## wurtzite AlAs (P6₃mc, No. 186), (101̄0) facet, film 3.5 angstroms in thickness
HSE03 results
calculated minimum vertical band gap: 2.997 eV
experiment: bulk AlAs (F-43m): smallest direct gap = 3.1 eV

## CsICl₂ (R3̄m, No. 166), (112̄0) facet, film 15.0 angstroms in thickness
HSE06@PBE results
calculated minimum vertical band gap: 3.437 eV